Computed values

amorphous Ga-Zn-O with Ga:Zn = 5:1, Ga atom (with a share of the trapped electrons; neighbours O at 1.81, 1.98 and 2.02 Å; nearest metal Ga at 2.32 Å; 2.51 Å from the defect) at an O vacancy holding one H (charge -1; as H on metal; the missing O was bonded to 3 Ga; nearest metals Ga at 1.8 Å, Ga at 1.8 Å, Ga at 2.5 Å, Ga at 3.4 Å and Ga at 3.7 Å) by LAK ΔSCF on r²SCAN geometries (remark: not checked against measurements; a learned potential made the glass; metals trap two of the electrons; without the cell's charged background, about 0.2 eV higher per unit of positive charge) => core-level Ga 2p binding-energy shift (relative to its element's mean in the defect-free film) -0.68 eV
Al0.25Ga0.75N(0001) with an overlayer of Al2O3, Ga atom (bonded to 3 N at 1.90 to 1.92 Å and 1 F at 1.98 Å; bonded to the added F; 1.2 Å into the Al0.25Ga0.75N from the interface at the Ga face (0001) of Al0.25Ga0.75N) at an O vacancy with added F (charge +1; 0.8 Å into the amorphous Al2O3 from the interface at the Ga face (0001) of Al0.25Ga0.75N) in a stack by r²SCAN ΔSCF on HSE06 geometries (remark: atoms' shifts narrowly missed their lab check; one small model of the interface; the glass has partly ordered) => core-level Ga 2p binding-energy shift (relative to the mean line inside the Al0.25Ga0.75N without the defect) 1.05 eV
zincblende GaSb [F-43m, No. 216], antimony monovacancy, charge +1, atom: Ga with 3 Sb at 2.60 to 2.61 Å, 3.2 Å from the defect by PBEsol ΔSCF on r²SCAN geometries (remark: such values missed their lab check, which had only other elements; one k-point can split like atoms by about 0.3 eV; less sure, as charge may have moved towards the hole) => core-level Ga 2p binding-energy shift (relative to the perfect crystal) 0.52 eV
amorphous InGaZnO_x (In/Ga/Zn molar ratio 2/3/1), Ga atom (neighbours O at 1.88, 1.91, 1.98 and 2.06 Å; H at 1.70 Å; nearest metal Ga at 3.25 Å; 1.7 Å from the defect) at interstitial H (charge -1; as H on metal; nearest metals Ga at 1.7 Å, In at 2.2 Å, Ga at 2.8 Å, Zn at 2.9 Å and In at 3.0 Å) by r²SCAN ΔSCF (remark: not checked against measurements; a learned potential made the glass; usually not the lowest form at this charge; includes a lasting rearrangement of the glass; without the cell's charged background, about 0.2 eV higher per unit of positive charge) => core-level Ga 2p binding-energy shift (relative to its element's mean in the defect-free film) -0.16 eV
GaN(0001) with an overlayer of Al2O3, Ga atom (bonded to 1 O at 1.91 Å and 3 N at 1.93 to 1.94 Å; bonded to the added O; 1.7 Å into the GaN from the interface at the N face (000-1) of GaN) at an N dangling bond (backed by three Ga) with O in place of the N (charge 0; 1.2 Å into the GaN from the interface at the N face (000-1) of GaN) in a stack by r²SCAN ΔSCF on HSE06 geometries (remark: atoms' shifts narrowly missed their lab check; one small model of the interface; the glass has partly ordered) => core-level Ga 2p binding-energy shift (relative to the same atom without the defect) 0.19 eV
amorphous InGaZnO_x (In/Ga/Zn molar ratio 1/2/1), Ga atom (neighbours O at 1.83, 1.92, 1.94 and 1.99 Å; H at 1.70 Å; nearest metal Ga at 2.97 Å; 1.7 Å from the defect) at an O vacancy holding two H (charge 0; as two H on metals; the missing O was bonded to 2 In, 1 Ga and 1 Zn; nearest metals Zn at 2.1 Å, In at 2.2 Å, Ga at 2.3 Å, In at 2.4 Å and In at 3.3 Å) by LAK ΔSCF on r²SCAN geometries (remark: not checked against measurements; a learned potential made the glass) => core-level Ga 2p binding-energy shift (relative to its element's mean in the defect-free film) -0.36 eV
amorphous InGaZnO_x (In/Ga/Zn molar ratio 1/4/1), Ga atom (with a share of the trapped electrons; neighbours O at 1.92, 1.96 and 1.98 Å; nearest metal In at 2.78 Å; 1.61 Å from the defect) at an O vacancy (charge 0; the missing O was bonded to 3 In and 1 Ga; nearest metals Ga at 1.6 Å, In at 1.8 Å, In at 2.6 Å, In at 2.7 Å and Ga at 3.2 Å) by LAK ΔSCF on r²SCAN geometries (remark: not checked against measurements; a learned potential made the glass) => core-level Ga 2p binding-energy shift (relative to its element's mean in the defect-free film) -0.13 eV
amorphous Ga-Zn oxide (Ga:Zn = 2:1), Ga atom (neighbours O at 1.81, 1.81, 1.82 and 2.00 Å; nearest metal Ga at 2.76 Å; 2.07 Å from the defect) at an O vacancy (charge +2; the missing O was bonded to 2 Ga and 1 Zn; nearest metals Ga at 2.1 Å, Zn at 2.1 Å, Ga at 2.5 Å, Zn at 2.8 Å and Ga at 3.1 Å) by r²SCAN ΔSCF (remark: not checked against measurements; a learned potential made the glass; includes a lasting rearrangement of the glass; without the cell's charged background, about 0.2 eV higher per unit of positive charge) => core-level Ga 2p binding-energy shift (relative to its element's mean in the defect-free film) 0.41 eV
amorphous Ga-Zn-O with Ga:Zn = 1:2, Ga atom (neighbours O at 1.83, 1.88 and 1.89 Å; H at 1.62 Å; nearest metal Zn at 2.82 Å; 1.62 Å from the defect) at an O vacancy holding one H (charge -1; as H on metal; the missing O was bonded to 1 Ga and 3 Zn; nearest metals Ga at 1.8 Å, Zn at 2.1 Å, Zn at 2.2 Å, Zn at 2.8 Å and Zn at 3.2 Å) by r²SCAN ΔSCF (remark: not checked against measurements; a learned potential made the glass; metals trap two of the electrons, and in HSE06 such forms are almost never as stable as charge +1; without the cell's charged background, about 0.2 eV higher per unit of positive charge) => core-level Ga 2p binding-energy shift (relative to its element's mean in the defect-free film) 0.20 eV
amorphous In-Ga-O with In:Ga = 1:2, Ga atom (neighbours O at 1.80, 1.92 and 1.93 Å; H at 1.53 Å; nearest metal Ga at 2.89 Å; 1.53 Å from the defect) at an O vacancy holding two H (charge +2; as one H on metal and a hydroxyl; the missing O was bonded to 2 In and 1 Ga; nearest metals Ga at 1.9 Å, In at 2.3 Å, In at 2.4 Å, In at 3.4 Å and Ga at 3.5 Å) by LAK ΔSCF on r²SCAN geometries (remark: not checked against measurements; a learned potential made the glass; includes a lasting rearrangement of the glass; without the cell's charged background, about 0.2 eV higher per unit of positive charge) => core-level Ga 2p binding-energy shift (relative to its element's mean in the defect-free film) -0.04 eV
amorphous In-Ga-O with In:Ga = 1:5, Ga atom (with a share of the trapped electrons; neighbours O at 1.91, 1.92 and 1.95 Å; nearest metal In at 2.66 Å; 1.57 Å from the defect) at an O vacancy holding one H (charge -1; as H on metal; the missing O was bonded to 1 In and 2 Ga; nearest metals Ga at 1.6 Å, In at 1.7 Å, Ga at 2.2 Å, Ga at 3.3 Å and In at 3.4 Å) by HSE06 ΔSCF on r²SCAN geometries (remark: not checked against measurements; a learned potential made the glass; metals trap two of the electrons, and in HSE06 such forms are almost never as stable as charge +1; includes a lasting rearrangement of the glass; without the cell's charged background, about 0.2 eV higher per unit of positive charge) => core-level Ga 2p binding-energy shift (relative to its element's mean in the defect-free film) -0.47 eV
amorphous Ga-Zn-O with Ga:Zn = 1:1, Ga atom (neighbours O at 1.93, 1.94, 1.99 and 2.11 Å; H at 1.55 Å; nearest metal Ga at 2.83 Å; 1.55 Å from the defect) at interstitial H (charge -1; as H on metal; nearest metals Ga at 1.5 Å, Zn at 2.1 Å, Ga at 2.7 Å, Zn at 2.9 Å and Ga at 3.1 Å) by LAK ΔSCF on r²SCAN geometries (remark: not checked against measurements; a learned potential made the glass; usually not the lowest form at this charge; without the cell's charged background, about 0.2 eV higher per unit of positive charge) => core-level Ga 2p binding-energy shift (relative to its element's mean in the defect-free film) -0.44 eV
polar-oriented GaN with SiO2 overlayers, Ga atom (bonded to 2 O at 1.81 to 1.85 Å, 1 N at 2.20 Å and 1 Si at 2.48 Å; 1.3 Å from the defect's centre; 1.4 Å into the amorphous SiO2 from the interface at the N face (000-1) of GaN) at an O vacancy (charge 0; 1.7 Å into the amorphous SiO2 from the interface at the N face (000-1) of GaN) in a stack by PBEsol ΔSCF on HSE06 geometries (remark: atoms' shifts narrowly missed their lab check; one small model of the interface) => core-level Ga 2p binding-energy shift (relative to the same atom without the defect) -0.04 eV, initial-state part of the Ga 2p shift (relative to the same atom without the defect) 0.41 eV, final-state (screening) part of the Ga 2p shift (relative to the same atom without the defect) -0.45 eV
SiO2 on InGaZnO4 (both amorphous), Ga atom (bonded to 4 O at 1.86 to 2.02 Å and 1 F at 1.97 Å; bonded to the added F; 2.4 Å into the amorphous InGaZnO4 from the interface) at an O vacancy with added H and F (charge +2; 2.9 Å into the amorphous InGaZnO4 from the interface) in a stack by HSE06 ΔSCF (remark: atoms' shifts narrowly missed their lab check; one small model of the interface; includes a wider rearrangement of the stack) => core-level Ga 2p binding-energy shift (relative to the mean line inside the amorphous InGaZnO4 without the defect) 1.11 eV
amorphous InGaZnO_x (In/Ga/Zn molar ratio 5/1/6), Ga atom (neighbours O at 1.83, 1.86 and 1.88 Å; H at 1.57 Å; nearest metal In at 3.05 Å; 1.57 Å from the defect) at an O vacancy with one H 3.2 Å away (charge -1; as H on metal; the missing O was bonded to 1 In, 1 Ga and 1 Zn; the metals nearest to the vacant site are In at 1.7 Å, In at 2.0 Å, In at 2.3 Å, Zn at 2.3 Å and Zn at 3.7 Å) by r²SCAN ΔSCF (remark: not checked against measurements; a learned potential made the glass; the structure isn't a minimum in HSE06; metals trap two of the electrons, and in HSE06 such forms are almost never as stable as charge +1; without the cell's charged background, about 0.2 eV higher per unit of positive charge) => core-level Ga 2p binding-energy shift (relative to its element's mean in the defect-free film) 0.00 eV
beta-Ga2O3 [C2/m], K on Ga's site, charge -2, on the Ga site with 6 O at 1.94 to 2.07 Å, atom: Ga with 4 O at 1.76 to 1.87 Å, 3.4 Å from the defect by HSE06 ΔSCF on r²SCAN geometries (remark: such values missed their lab check, which had only other elements) => core-level Ga 2p binding-energy shift (relative to the same site in the perfect crystal) -0.92 eV, core-level Ga 2p binding-energy shift (relative to the mean over Ga's sites in the perfect crystal) -0.87 eV
amorphous InGaZnO4 of low density (4.75 g/cm³), nearest metal to an H on metal at an O vacancy holding one H (charge -1; with two electrons trapped on metals) by LAK ΔSCF on r²SCAN geometries (remark: not checked against measurements; a learned potential made the glass; without the cell's charged background, about 0.2 eV higher per unit of positive charge; most sites may ionize in a larger cell; some sites include a lasting rearrangement of the glass; most sites are probably less stable than at charge +1) => core-level Ga 2p binding-energy shift (relative to its element's mean in the defect-free film, mean over 17 sites where that is Ga) -0.10 eV, core-level Ga 2p binding-energy shift (relative to its element's mean in the defect-free film, lowest of 17 sites where that is Ga) -0.58 eV, core-level Ga 2p binding-energy shift (relative to its element's mean in the defect-free film, highest of 17 sites where that is Ga) 0.60 eV
Al2O3 on InGaZnO4 (both amorphous), Ga atom (bonded to 5 O at 1.86 to 2.00 Å; 2.7 Å from the defect's centre; 0.8 Å into the amorphous InGaZnO4 from the interface) at an O vacancy with added S (charge +6; 2.3 Å into the amorphous InGaZnO4 from the interface) in a stack by r²SCAN ΔSCF on HSE06 geometries (remark: atoms' shifts narrowly missed their lab check; one small model of the interface; includes a wider rearrangement of the stack; an unsure alignment; atoms move off their sites; the passivant doesn't stay bonded at the defect) => core-level Ga 2p binding-energy shift (relative to the same atom without the defect) 1.28 eV
Si3N4 on the polar faces of Al0.25Ga0.75N, Ga atom (bonded to 3 N at 1.95 to 2.02 Å; 1.8 Å from the defect's centre; 4.0 Å into the Al0.25Ga0.75N from the interface at the N face (000-1) of Al0.25Ga0.75N) at an N vacancy (charge -1; 3.3 Å into the Al0.25Ga0.75N from the interface at the N face (000-1) of Al0.25Ga0.75N) in a stack by HSE06 ΔSCF (remark: atoms' shifts narrowly missed their lab check; one small model of the interface) => core-level Ga 2p binding-energy shift (relative to the same atom without the defect) -0.42 eV
amorphous InGaZnO_x (In/Ga/Zn molar ratio 1/3/2), Ga atom (with a share of the trapped electrons; neighbours O at 1.89, 1.89 and 1.94 Å; nearest metal Ga at 2.39 Å; 2.52 Å from the defect) at an O vacancy (charge 0; the missing O was bonded to 3 Ga; nearest metals Ga at 1.6 Å, Ga at 2.5 Å, Zn at 2.6 Å, Ga at 2.6 Å and Ga at 3.3 Å) by LAK ΔSCF on r²SCAN geometries (remark: not checked against measurements; a learned potential made the glass) => core-level Ga 2p binding-energy shift (relative to its element's mean in the defect-free film) -0.11 eV
amorphous InGaZnO_x (In/Ga/Zn molar ratio 2/1/3), Ga atom (neighbours O at 1.82, 1.82, 1.87 and 1.91 Å; nearest metal Ga at 2.89 Å; 2.25 Å from the defect) at interstitial H (charge +1; as a hydroxyl; nearest metals Ga at 2.2 Å, Zn at 2.4 Å, Zn at 2.6 Å, Ga at 2.9 Å and In at 2.9 Å) by HSE06 ΔSCF on r²SCAN geometries (remark: not checked against measurements; a learned potential made the glass; without the cell's charged background, about 0.2 eV higher per unit of positive charge) => core-level Ga 2p binding-energy shift (relative to its element's mean in the defect-free film) 0.33 eV
amorphous In-Ga-O with In:Ga = 1:1, Ga atom (neighbours O at 1.89, 1.90, 1.92 and 1.92 Å; H at 1.74 Å; nearest metal In at 2.97 Å; 1.74 Å from the defect) at interstitial H (charge -1; as H on metal; nearest metals Ga at 1.7 Å, In at 1.9 Å, Ga at 2.9 Å, Ga at 3.0 Å and In at 3.5 Å) by LAK ΔSCF on r²SCAN geometries (remark: not checked against measurements; a learned potential made the glass; usually not the lowest form at this charge; without the cell's charged background, about 0.2 eV higher per unit of positive charge) => core-level Ga 2p binding-energy shift (relative to its element's mean in the defect-free film) -0.66 eV
amorphous In-Ga-O with In:Ga = 2:1, Ga atom (with a share of the trapped electrons; neighbours O at 1.87, 1.92 and 1.92 Å; nearest metal In at 2.72 Å; 1.68 Å from the defect) at an O vacancy (charge 0; the missing O was bonded to 2 In and 1 Ga; nearest metals Ga at 1.7 Å, In at 1.9 Å, In at 2.4 Å, In at 3.0 Å and Ga at 3.1 Å) by LAK ΔSCF on r²SCAN geometries (remark: not checked against measurements; a learned potential made the glass) => core-level Ga 2p binding-energy shift (relative to its element's mean in the defect-free film) -0.47 eV
amorphous Ga-Zn oxide (Ga:Zn = 1:5), Ga atom (neighbours O at 1.82, 1.84 and 1.85 Å; H at 1.64 Å; nearest metal Zn at 2.89 Å; 1.64 Å from the defect) at an O vacancy holding one H (charge +1; as H on metal; the missing O was bonded to 1 Ga and 3 Zn; nearest metals Ga at 1.7 Å, Zn at 2.0 Å, Zn at 2.3 Å, Zn at 2.4 Å and Zn at 3.4 Å) by r²SCAN ΔSCF (remark: not checked against measurements; a learned potential made the glass; without the cell's charged background, about 0.2 eV higher per unit of positive charge) => core-level Ga 2p binding-energy shift (relative to its element's mean in the defect-free film) 0.16 eV
amorphous In-Ga-Zn oxide (In:Ga:Zn = 1:1:2), Ga atom (with a share of the trapped electrons; neighbours O at 1.86, 1.87 and 1.95 Å; nearest metal In at 2.58 Å; 2.98 Å from the defect) at interstitial H (charge -1; as a hydroxyl; nearest metals Zn at 2.5 Å, Ga at 2.5 Å, Zn at 2.6 Å, Ga at 2.7 Å and Zn at 2.8 Å) by LAK ΔSCF on r²SCAN geometries (remark: not checked against measurements; a learned potential made the glass; metals trap two of the electrons, and in HSE06 such forms are almost never as stable as charge +1; includes a lasting rearrangement of the glass; without the cell's charged background, about 0.2 eV higher per unit of positive charge) => core-level Ga 2p binding-energy shift (relative to its element's mean in the defect-free film) -0.57 eV
amorphous InGaZnO_x (In/Ga/Zn molar ratio 3/2/1), Ga atom (with a share of the trapped electrons; neighbours O at 1.81, 1.88 and 1.89 Å; nearest metal Zn at 2.70 Å; 3.35 Å from the defect) at interstitial H (charge -1; as a hydroxyl; nearest metals Zn at 2.2 Å, Zn at 2.4 Å, Zn at 2.5 Å, In at 3.0 Å and In at 3.1 Å) by LAK ΔSCF on r²SCAN geometries (remark: not checked against measurements; a learned potential made the glass; the structure isn't a minimum in HSE06; it may ionize in a larger cell; metals trap two of the electrons, and in HSE06 such forms are almost never as stable as charge +1; without the cell's charged background, about 0.2 eV higher per unit of positive charge) => core-level Ga 2p binding-energy shift (relative to its element's mean in the defect-free film) -0.53 eV
zincblende GaAs [F-43m, No. 216], gallium-site technetium, charge 0, atom: Ga with 4 As at 2.45 to 2.47 Å, 4.0 Å from the defect by HSE06 ΔSCF on r²SCAN geometries (remark: such values missed their lab check, which had only other elements; one k-point can split like atoms by about 0.3 eV) => core-level Ga 2p binding-energy shift (relative to the perfect crystal) -0.09 eV
amorphous Al2O3 on (-201) β-Ga2O3, Ga atom (bonded to 5 O at 1.84 to 2.07 Å; 2.3 Å from the defect's centre; 6.9 Å into the β-Ga2O3 from the other interface) at an O vacancy (charge +2; 6.0 Å into the β-Ga2O3 from the interface) in a stack by PBEsol ΔSCF on HSE06 geometries (remark: atoms' shifts narrowly missed their lab check; one small model of the interface; the glass has partly ordered) => core-level Ga 2p binding-energy shift (relative to the mean line inside the β-Ga2O3 without the defect) 0.73 eV, initial-state part of the Ga 2p shift (relative to the mean line inside the β-Ga2O3 without the defect) 0.84 eV, final-state (screening) part of the Ga 2p shift (relative to the mean line inside the β-Ga2O3 without the defect) -0.11 eV
amorphous HfO2 on amorphous InGaZn4O7, Ga atom (bonded to 3 O at 1.81 to 2.21 Å and 1 N at 1.83 Å; bonded to the added N; 0.2 Å into the amorphous InGaZn4O7 from the interface) at an O vacancy with 2 N in place of 2 O beside it (charge +6; 1.3 Å into the amorphous InGaZn4O7 from the interface) in a stack by PBEsol ΔSCF on HSE06 geometries (remark: atoms' shifts narrowly missed their lab check; one small model of the interface; includes a wider rearrangement of the stack; an unsure alignment; atoms move off their sites; the defect has rebonded away from its first site) => core-level Ga 2p binding-energy shift (relative to the mean line inside the amorphous InGaZn4O7 without the defect) 0.60 eV, initial-state part of the Ga 2p shift (relative to the mean line inside the amorphous InGaZn4O7 without the defect) 1.09 eV, final-state (screening) part of the Ga 2p shift (relative to the mean line inside the amorphous InGaZn4O7 without the defect) -0.49 eV
GaN(0001) with an overlayer of Al2SiO5, Ga atom (bonded to 1 O at 1.89 Å and 3 N at 1.93 to 1.95 Å; bonded to the added O; 0.9 Å into the GaN from the interface at the Ga face (0001) of GaN) at a Ga dangling bond (backed by three N) with added OH (charge 0; 0.2 Å into the amorphous Al2SiO5 from the interface at the Ga face (0001) of GaN) in a stack by HSE06 ΔSCF (remark: atoms' shifts narrowly missed their lab check; one small model of the interface) => core-level Ga 2p binding-energy shift (relative to the same atom without the defect) 0.71 eV
diamond-cubic Ge [Fd-3m, No. 227], oxygen interstitial defect neighboring substitutional gallium, at the measured lattice, charge -1, atom: Ga with 4 Ge at 2.41 to 2.43 Å, part of the defect by HSE06 ΔSCF on r²SCAN geometries (remark: such values missed their lab check, which had only other elements; one k-point can split like atoms by about 0.3 eV) => core-level Ga 2p binding-energy shift (relative to Ga on Ge's site at charge -1) 0.03 eV
Al2O3 on arsenic-terminated (001) In0.5Ga0.5As, Ga atom (bonded to 1 O at 1.82 Å and 3 As at 2.50 to 2.61 Å; bonded to the added O; 2.5 Å into the In0.5Ga0.5As from the interface) at an As dangling bond (backed by one As, one Ga and one In) with O in place of the As (charge -2; 1.6 Å into the In0.5Ga0.5As from the interface) in a stack by HSE06 ΔSCF (remark: atoms' shifts narrowly missed their lab check; one small model of the interface; the alloy is an ordered stand-in; includes a wider rearrangement of the stack) => core-level Ga 2p binding-energy shift (relative to the mean line inside the In0.5Ga0.5As without the defect) -0.76 eV